First-principles data

When tetragonal Cu2TeCl(112) (I-42d) is calculated with r²SCAN+rVV10, the surface energy σ is 0.1 J m⁻².
When Pnma PbBr2 (001)/F-43m InP (111)A, fit 2 is calculated with r²SCAN+rVV10, the work of separation W_sep is 0.481 J m⁻², the shortest nearest-neighbour distance across the interface is 2.78 Å and the interface dipole is 0.242 eV.
We ran r2SCAN on cubic Ba2YPaO6 (Fm-3m) and found that its calculated band-gap energy is 3.9 eV.
We ran r²SCAN+rVV10 on Pm-3m YB6 (110)/Pnma GdAlO3 (100) (remark: this method failed a lab check: work of separation) and found that its work of separation W_sep is 1.65 J m⁻².
We ran r²SCAN+rVV10 on P4/nmm SnO (001)/I4/mmm Ba2ZrO4 (001) and found that its work of separation W_sep is 0.281 J m⁻², its shortest nearest-neighbour distance across the interface is 3.62 Å and its interface dipole is 0.410 eV.
We ran r²SCAN+rVV10 with HSE06 band edges on P-42m AgIn5Se8 (001)/Fd-3m MgAl2O4 (100) and found that its valence band step from MgAl2O4 to AgIn5Se8 is 2.97 eV and its conduction band step from MgAl2O4 to AgIn5Se8 is -3.11 eV.
We ran r²SCAN+rVV10 on Fd-3m SrPd2 (100)/R-3m NaInS2 (10-14) (remark: this method failed a lab check: work of separation) and found that its work of separation W_sep is 1.23 J m⁻².
We ran r²SCAN+rVV10 on BiI3 on phosphorene and found that its E_bind is 12.8 meV Å⁻², its d_int is 3.62 Å and its interface dipole is -0.0525 eV.
We ran r²SCAN+rVV10 on P63/mmc Tl(0001) on R-3c In5Cl9(10-11) and found that its shortest nearest-neighbour distance across the interface is 3.25 Å and its interface dipole is -0.203 eV.
We ran r²SCAN+rVV10 on Fm-3m LaBi (100)/P-4m2 AlGaAs2 (112) [zincblende (110)] (remark: this method failed a lab check: work of separation) and found that its work of separation W_sep is 0.673 J m⁻².
We ran r2SCAN on orthorhombic ZrFe4Si2(130) (Pnnm) and found that its electron work function is 4.4 eV.
We ran r²SCAN with HSE06 band edges on Tc3Ta on amorphous SiO2 (remark: a learned potential made the glass; doubtful) and found that its EF − Ev at the interface is 5.11 eV.
We ran r²SCAN+rVV10 on Fm-3m YB12 (111)/P63/mmc Ru (0001) and found that its work of separation W_sep is 6.09 J m⁻², its shortest nearest-neighbour distance across the interface is 2.21 Å and its work function of YB12 minus that of Ru is 0.710 eV.
When P42/nmc HfO2 (101)/R-3m Sb2Te3 (0001) is calculated with r²SCAN+rVV10, the work of separation W_sep is 0.420 J m⁻², the shortest nearest-neighbour distance across the interface is 2.92 Å and the interface dipole is 0.174 eV.
When Fm-3m Al(100) on C2/m Al2O3(100) is calculated with r²SCAN+rVV10, the shortest nearest-neighbour distance across the interface is 2.98 Å and the interface dipole is 0.778 eV.
We ran r²SCAN+rVV10 on Pbcm PbO (100)/P42/mnm SnO2 (101) and found that its work of separation W_sep is 0.483 J m⁻², its shortest nearest-neighbour distance across the interface is 2.94 Å and its interface dipole is -0.902 eV.